Computed values

compound & case & method & remark & result \\
\hline
CH$_{3}$N(CH$_{3}$)CH(O)CHN(CH$_{3}$)CH$_{3}$* → CH$_{3}$N(CH$_{2}$)CHCH(O)N(CH$_{3}$)CH$_{3}$* + H* on Co(0001) & - & rev-vdW-DF2 & - & C–H distance in the transition state, breaking bond 1.50 Å; rigid-slab imaginary frequency at the first-order saddle point, given as a positive number 968 cm⁻¹; transition-state net Bader charge of the adsorbate -0.88 e; ZPE difference between transition state and initial state -0.17 eV \\
c-Si & aluminum at a substitutional site next to aluminum at a substitutional site, spin state with total moment 1 μB for defect charge -1 and 0 μB for defect charge -2 & HSE06 + one-dimensional multiphonon theory & the pair isn't bound at some charges; other routes probably dominate; such values missed their lab check badly, and real capture can be far faster & direct multiphonon-emission cross section for conduction-band electron capture at 300 K, q = -1 4.6e-21 cm²; direct multiphonon-emission cross section for conduction-band electron capture at 150 K, q = -1 1.9e-21 cm²; direct multiphonon-emission cross section for conduction-band electron capture at 450 K, q = -1 6.3e-21 cm²; C$_{n}$ (300 K, direct multiphonon capture, defect charge q = -1 before capture) 9.5e-14 cm³/s; local Arrhenius activation energy of the electron-capture cross-section σ$_{n}$ at about 300 K, trap charge -1 before capture 0.02 eV \\
elementary step MoO$_{2}$F$_{2}$* → MoOF$_{2}$* + O* on CH$_{3}$-covered Mo(110) with 7.1 preadsorbed CH$_{3}$ per nm² & surface cell area 1.12 nm² & rev-vdW-DF2 & this method missed its lab check on clean surfaces' barriers & activation barrier relative to the adsorbed reactant 0.85 eV; TS energy vs. gas-phase reactant -2.17 eV \\
α-GaN & potassium on the gallium site, charge +1, spin 3/2, about Cs symmetry, nucleus: N with 3 Ga at 1.94 to 1.96 Å and 1 K at 2.36 Å, with the most spin, mean of 3 alike & HSE06 & a state with opposed spins is lower; the ground state is unsure & smallest-magnitude principal value of the ¹⁴N hyperfine tensor -2.91 MHz; ¹⁴N HFC principal value A$_{ii}$ (second largest in magnitude) -2.95 MHz; principal ¹⁴N hyperfine coupling constant of largest magnitude 36.1 MHz; part of the ¹⁴N hyperfine constant a$_{iso}$ due to core-electron spin polarization -13.2 MHz \\
amorphous Ga-Zn oxide (Ga:Zn = 2:1) & O atom (bonded to 3 Ga; 2.62 Å from the defect) at an O vacancy holding one H (charge -1; as H on metal; the missing O was bonded to 2 Ga and 1 Zn; nearest metals Zn at 1.8 Å, Ga at 1.8 Å, Ga at 2.4 Å, Ga at 3.0 Å and Ga at 3.2 Å) & r²SCAN & not checked against measurements; a learned potential made the glass; it may ionize in a larger cell; metals trap two of the electrons; without the cell's charged background, about 0.2 eV higher per unit of positive charge; with the core hole its sign may differ & initial-state contribution to the O 1s binding energy shift from the average over O atoms in the defect-free film 0.32 eV; O 1s binding energy shift without final-state effects, relative to the same atom in the absence of the defect -0.03 eV \\
Ti_Ni in NiAl(100) (Al-terminated, site depth 1.4 Å) & - & r2SCAN+rVV10 on rescaled rev-vdW-DF2 geometries & the same calculation in rev-vdW-DF2 missed its lab check on pure metals; metastable, as a structure with a displaced host atom lies lower & energy of segregation from the corresponding site 4.3 Å deep to this site (negative if favorable) -0.72 eV \\
amorphous In-Ga-Zn oxide (In:Ga:Zn = 5:1:6) & In atom (bonded to 4 O; to 5 O without the defect; 2.32 Å from the defect) at an O vacancy with one H 2.7 Å away (charge -1; as H on metal; the missing O was bonded to 1 In, 1 Ga and 1 Zn; the metals nearest to the vacant site are Ga at 1.6 Å, Zn at 1.7 Å, In at 2.3 Å, Zn at 3.2 Å and Zn at 3.7 Å) & HSE06 on r2SCAN geometries & such values missed their lab check, which had only other elements; a learned potential made the glass; it may ionize in a larger cell; metals trap two of the electrons, and in HSE06 such forms are almost never as stable as charge +1 & ¹¹⁵In quadrupole coupling C_Q (eQV_zz/h) -321 MHz \\
surface-fluorinated β-Ga$_{2}$O$_{3}$(010), 11.6 F nm⁻² & ligand transfer F* + SiH4 → H* + SiH3F, which hands H to a top Ga atom (originally bonded to 3 F and 2 O), 1.37 nm² surface cell & transition-state theory on rev-vdW-DF2//r2SCAN+rVV10 & r2SCAN+rVV10 missed its lab check on barriers; the surface is metastable, as it has a lower form & log10(rate/s⁻¹) per free site, from the gas at 1 Torr and 150 °C 2.5; log10(rate/s⁻¹) per free site, from the gas at 1 Torr and 250 °C 2.6; log10(rate/s⁻¹) per free site, from the gas at 1 Torr and 350 °C 2.6; base-10 logarithm of the forward rate constant in s⁻¹ at 150 °C, with the adsorbed state as the initial state 6.9; base-10 logarithm of the forward rate constant in s⁻¹ at 250 °C, with the adsorbed state as the initial state 8.0; base-10 logarithm of the forward rate constant in s⁻¹ at 350 °C, with the adsorbed state as the initial state 8.7 \\